First-principles data

1. ZrNi4Al2 (P21/m): r2SCAN reflectance (450 nm) 50 %, reflectance (550 nm) 49 %, reflectance (633 nm) 54 %, reflectance (650 nm) 55 %
2. tetragonal CaSr2 (I4/mmm, tetragonal): r2SCAN reflectance (450 nm) 59 %, reflectance (550 nm) 75 %, reflectance (633 nm) 75 %, reflectance (650 nm) 74 %
3. tetragonal AsBa2Bi2Sc2 (I4/mmm, tetragonal): r2SCAN+rVV10 reflectance (450 nm) 41 %, reflectance (550 nm) 39 %, reflectance (633 nm) 40 %, reflectance (650 nm) 39 %
4. monoclinic Sb3Sc6Se2Te (C2/m, monoclinic): r2SCAN reflectance (450 nm) 37 %, reflectance (550 nm) 34 %, reflectance (633 nm) 34 %, reflectance (650 nm) 34 %
5. tetragonal BPd4 (I41/amd, tetragonal): r2SCAN reflectance (450 nm) 53 %, reflectance (550 nm) 60 %, reflectance (633 nm) 63 %, reflectance (650 nm) 63 %
6. tetragonal Ga2RhV (P4/mmm, tetragonal): r2SCAN reflectance (450 nm) 51 %, reflectance (550 nm) 52 %, reflectance (633 nm) 55 %, reflectance (650 nm) 56 %
7. Ag2AuSiS4 (I-42m): r2SCAN reflectance (450 nm) 22 %, reflectance (550 nm) 15 %, reflectance (633 nm) 14 %, reflectance (650 nm) 15 %
8. orthorhombic BaGa3Pt (Cmcm, orthorhombic): r2SCAN reflectance (450 nm) 45 %, reflectance (550 nm) 55 %, reflectance (633 nm) 63 %, reflectance (650 nm) 64 %
9. monoclinic Pd8Sb2Te (C2/m, monoclinic): r2SCAN reflectance (450 nm) 44 %, reflectance (550 nm) 48 %, reflectance (633 nm) 54 %, reflectance (650 nm) 55 %
10. tetragonal PdRhY2 (P4/mmm, tetragonal): r2SCAN reflectance (450 nm) 36 %, reflectance (550 nm) 47 %, reflectance (633 nm) 57 %, reflectance (650 nm) 59 %
11. tetragonal Rh2YZr (P4/mmm, tetragonal): r2SCAN reflectance (450 nm) 37 %, reflectance (550 nm) 42 %, reflectance (633 nm) 48 %, reflectance (650 nm) 50 %
12. orthorhombic Cu3RhY4 (Pmm2, orthorhombic): r2SCAN reflectance (450 nm) 48 %, reflectance (550 nm) 53 %, reflectance (633 nm) 58 %, reflectance (650 nm) 60 %